Calculated properties

Sr2PtSn in P21/m by r2SCAN => V/N 32 Å^3/atom
Hf6MnSn2 in P-62m by r2SCAN => V/N 21 Å^3/atom
YPdAl3 in P21/m by r2SCAN => V/N 19 Å^3/atom
CsAgTe in P-6m2 by r2SCAN+rVV10 => V/N 37 Å^3/atom
Pd14AlSn in P4/mmm by r2SCAN => V/N 15 Å^3/atom
Li2MgN2H2 in Pbcn by r2SCAN => V/N 9 Å^3/atom
Hf2Rh3Ir3 in Pmmm by r2SCAN => V/N 15 Å^3/atom
Y5Te3 in P63/mcm by r2SCAN+rVV10 => V/N 27 Å^3/atom
Zr2CuAuGa2 in P3m1 by r2SCAN => V/N 18 Å^3/atom
NiGeTe4 in P2/m by r2SCAN+rVV10 => V/N 26 Å^3/atom
ZrV2Ga4 in I4/mmm by r2SCAN => V/N 16 Å^3/atom
ordered Ba0.25Sr0.75 in P2/m by r2SCAN => V/N 59 Å^3/atom
Y2Ag3Au2 in Cmmm by r2SCAN => V/N 21 Å^3/atom
Zr2At3Cl3 in Amm2 by r2SCAN+rVV10 => V/N 35 Å^3/atom
MoFeIr6 in P4/mmm by r2SCAN => V/N 14 Å^3/atom
SrPt2Au4 in I4/mmm by r2SCAN => V/N 19 Å^3/atom
AlRhNpO6 in P42nm by r2SCAN => V/N 11 Å^3/atom
Fe2CoB2 in Immm by r2SCAN => V/N 9 Å^3/atom
RbTlS5 in Cm by r2SCAN+rVV10 => V/N 27 Å^3/atom
RbNa2Ag3As2 in R-3m by r2SCAN+rVV10 => V/N 24 Å^3/atom
BaSr2LaIr in P4/mmm by r2SCAN => V/N 42 Å^3/atom
NaPu(HF2)2F2 in P21/c by r2SCAN+U => V/N 13 Å^3/atom
NaInSn in P63mc by r2SCAN => V/N 27 Å^3/atom
Pd8Te2S in C2/m by r2SCAN => V/N 17 Å^3/atom
MnMoS4 in Cmm2 by r2SCAN+rVV10 => V/N 18 Å^3/atom
AgTe2S in Cm by r2SCAN+rVV10 => V/N 26 Å^3/atom
Y2MgHfO6 in R3 by r2SCAN => V/N 13 Å^3/atom
C16H15F3N2S in P-1 by r2SCAN+rVV10 => V/N 10 Å^3/atom
SrIr2Ge2 in I4/mmm by r2SCAN => V/N 19 Å^3/atom
ordered CeOI0.75Br0.25 in P4mm by r2SCAN+rVV10 => V/N 24 Å^3/atom
Sr2CaAg2 in P4/mbm by r2SCAN => V/N 33 Å^3/atom
La4Sn2O in P21/m by r2SCAN => V/N 31 Å^3/atom